Simulation summary

Pt₃Cd₂Zn intermetallic (No. 123) | DFT (r2SCAN) | net magnetic moment μ: 0.00 Bohr magnetons per atom
YSiTe₃ (No. 148) | r2SCAN+rVV10 | net magnetic moment μ: 0.00 Bohr magnetons per atom
Zr₂Rh intermetallic (No. 139) | r2SCAN+rVV10 | net magnetic moment μ: 0.00 Bohr magnetons per atom
TiYO₂N (No. 194) | r2SCAN+rVV10 | net magnetic moment μ: 0.00 Bohr magnetons per atom
Zr₄ZnP (zirconium zinc phosphide) (No. 124) | DFT (r2SCAN) | net magnetic moment μ: 0.00 Bohr magnetons per atom
digallium pentatelluride (No. 87) | r2SCAN+rVV10 | net magnetic moment μ: 0.00 Bohr magnetons per atom
Li₂ZnSn intermetallic (No. 216) | DFT (r2SCAN) | net magnetic moment μ: 0.00 Bohr magnetons per atom
ScCoC₂ (scandium cobalt carbide) (No. 38) | DFT (r2SCAN) | net magnetic moment μ: 0.00 Bohr magnetons per atom
Ba₅H₂O₂I₄ (No. 63) | r2SCAN+rVV10 | net magnetic moment μ: 0.00 Bohr magnetons per atom
KY(CO3)2 (C2/c) | DFT (r2SCAN) | net magnetic moment μ: 0.00 Bohr magnetons per atom
LiRe₂Al₄ intermetallic (No. 139) | DFT-PBEsol | net magnetic moment μ: 0.00 Bohr magnetons per atom
As₄Se₅I₂ (No. 166) | r2SCAN+rVV10 | net magnetic moment μ: 0.00 Bohr magnetons per atom
MgCdSn₂P₄ (magnesium cadmium tin phosphide) (No. 82) | r2SCAN+rVV10 | net magnetic moment μ: 0.00 Bohr magnetons per atom
antiperovskite rubidium auride oxide | hybrid DFT (HSE06) | net magnetic moment μ: 0.00 Bohr magnetons per atom
NaLiCu₂Te₂ (sodium lithium copper telluride) (No. 115) | hybrid DFT (HSE06) | net magnetic moment μ: 0.00 Bohr magnetons per atom
RaPt intermetallic (No. 221) | DFT-PBE | net magnetic moment μ: 0.00 Bohr magnetons per atom
Na₂YbHgAs₂ (sodium ytterbium mercury arsenide) (No. 26) | DFT (r2SCAN) | net magnetic moment μ: 0.00 Bohr magnetons per atom
Y3Tl5 (Cmcm) | r2SCAN+rVV10 | net magnetic moment μ: 0.00 Bohr magnetons per atom
Sc₂Sr₃O₅I₂ (No. 63) | DFT (r2SCAN) | net magnetic moment μ: 0.00 Bohr magnetons per atom
ordered W₀.₅Mo₀.₅Se₂ (No. 160) | HSE06+D3 | net magnetic moment μ: 0.00 Bohr magnetons per atom
CuP2 (Pa-3) | DFT (r2SCAN) | net magnetic moment μ: 0.00 Bohr magnetons per atom
HfThTe₄I₄ (No. 5) | r2SCAN+rVV10 | net magnetic moment μ: 0.00 Bohr magnetons per atom
CaHf3S6 (C2/m) | DFT-PBEsol | net magnetic moment μ: 0.00 Bohr magnetons per atom
Pd5Hg3 (Cmmm) | r2SCAN+rVV10 | net magnetic moment μ: 0.00 Bohr magnetons per atom